Simulation summary

Compound  Symmetry  System  Functional  Remark  Magnetic moment per atom [Bohr magnetons per atom]
V2GeO4F2  Pnma, orthorhombic  -  HSE06  -  0.44
Ba2Co2CrF12  P-1  -  PBE+U  -  0.23
Cs4Ni6AuPb2  R-3m  -  PBE  -  0.29
Mg4Fe2O7  Cmce, orthorhombic  -  PBE+U  -  0.00
Fe6Co  C2/m  +1.6% biaxial strain in the (001) plane, other dimensions held  PBE  -  2.37
manganese distannide (MnSn2)  I4/mcm, tetragonal  -  PBEsol  -  0.69
CsRbV2F10  Pmc21, orthorhombic  -  PBE+U  -  0.00
chromium niobate (CrNbO4)  Cmmm, orthorhombic  (110)-layered antiferromagnetic order  PBEsol+U  -  0.00
CoNi3W8  Pm-3m, cubic  -  PBE  -  0.20
Mn2PtPd  Pmmm, orthorhombic  -  PBE  not the ground state  2.22
nickel phosphorus triselenide (NiPSe3)  C2/m, monoclinic  -  rev-vdW-DF2  -  0.00
CrMnV2O8  C2/m  +1% biaxial strain in the (001) plane  SCAN  -  0.58
Fe2Ru3Ni3  Pmmm, orthorhombic  ε_[010] = -1.2%, uniaxial  r2SCAN  -  0.98
Ru3Co2Ni  P-3m1, trigonal  at the lattice parameters of Fe3Co2Ni  revPBE  -  0.48
HgCo5O8  F-43m, cubic  -  PBE+U  -  0.21
manganese chloride (MnCl2)  C2/m, monoclinic  at the lattice parameters of MnBr2  r2SCAN+rVV10  -  0.00